Computed values

We ran an estimate of Eu²⁺'s light (r2SCAN+U ΔSCF and a learned potential's force constants, scaled to measurement) on NaBaThF₇ (P2₁/m, No. 11) and found that its estimated Eu²⁺ 5d–4f emission energy is 3.09 eV. We ran an estimate of Eu²⁺'s light (r2SCAN+U ΔSCF and a learned potential's force constants, scaled to measurement) on SrSiF6 (R-3m) and found that its estimated Eu²⁺ 5d–4f emission energy is 3.75 eV. We ran an estimate of Eu²⁺'s light (r2SCAN+U ΔSCF and a learned potential's force constants, scaled to measurement) on Sr₆Mg₇H₂₆ (C2/m, No. 12) and found that its estimated Eu²⁺ 5d–4f emission energy is 1.62 eV. When CsBaBr₃ (Pnma, No. 62) is calculated with an estimate of Eu²⁺'s light (r2SCAN+U ΔSCF and a learned potential's force constants, scaled to measurement), the estimated Eu²⁺ 5d–4f emission energy is 2.88 eV. We ran an estimate of Eu²⁺'s light (r2SCAN+U ΔSCF and a learned potential's force constants, scaled to measurement) on SrBrCl (Pnma, No. 62) and found that its estimated Eu²⁺ 5d–4f emission energy is 3.24 eV. When K₂NaAlO₃ (Cmme, No. 67) (site: K) is calculated with an estimate of Eu²⁺'s light (r2SCAN+U ΔSCF and a learned potential's force constants, scaled to measurement), the estimated Eu²⁺ 5d–4f emission energy is 2.02 eV.